First-principles data

With r²SCAN+rVV10, we obtain for the reaction Si-O + H2O → Si-OH + H-O of one molecule with one Si-O bond in amorphous MgSiO3 (at one 1.62 Å bond picked as typical, with the attacked Si bonded to 4 O, and the leaving O to 2 Si at an angle of 122° to the bond, at the transition state) (remark: a learned potential made the glass; other bonds change too; the highest of 2 saddles; the attacked bond doesn't fully break) an atoms-in-molecules (AIM) charge on the Si undergoing attack of 3.22 e, a Bader charge on the leaving O atom of -1.57 e, an AIM charge on the oxygen atom from the reactant molecule of -1.40 e and a Bader charge on the transferred H atom of 0.69 e. Calculations on the reaction Si-N + H2 → Si-H + H-N of one molecule with one Si-N bond in amorphous SiOCN (hydrogen content 11 at.%, cell composition Si₄₀O₄₀N₁₈C₁₀H₁₄) (at one 1.75 Å bond picked for a low product, with the attacked Si bonded to 2 O and 2 N, and the leaving N to 3 Si at angles of 125° and 126° to the bond, before the molecule comes) with r²SCAN+rVV10 (remark: the glass is a bond-switching model) yield an atoms-in-molecules (AIM) charge on the Si undergoing attack of 3.18 e and a Bader charge on the leaving N atom of -2.29 e. Calculations on the reaction Si-H + NH3 → Si-NH2 + H2 of one molecule with one Si-H bond in non-crystalline SiCN hydrogenated to 39 at.% H (cell formula Si₃₆N₂₂C₂₈H₅₄) (at one 1.49 Å bond picked for a low transition state, with the attacked Si bonded to 1 H, 1 N and 2 C, and the leaving H to 1 Si, in the product) with r²SCAN+rVV10 (remark: the glass is a bond-switching model) yield an atoms-in-molecules (AIM) charge on the Si undergoing attack of 2.96 e and an AIM charge on the nitrogen atom from the reactant molecule of -1.60 e. With r²SCAN+rVV10, we obtain for the reaction Si-CH3 + CH3OH → Si-OCH3 + CH4 of one molecule with one Si-CH3 bond in low-k organosilicate glass (SiCOH) with a 2:3 CH3:Si ratio (Si₂₇C₁₈O₄₅H₅₄ supercell) (at one 1.84 Å bond picked for a low transition state and for a low product, with the attacked Si bonded to 3 O and 1 C, and the leaving C to 3 H and 1 Si at angles of 109°, 112° and 112° to the bond, at the transition state) (remark: the glass is a bond-switching model) an atoms-in-molecules (AIM) charge on the Si undergoing attack of 3.20 e, a Bader charge on the leaving C atom of -0.58 e, an AIM charge on the oxygen atom from the reactant molecule of -1.33 e and a Bader charge on the transferred H atom of 0.56 e.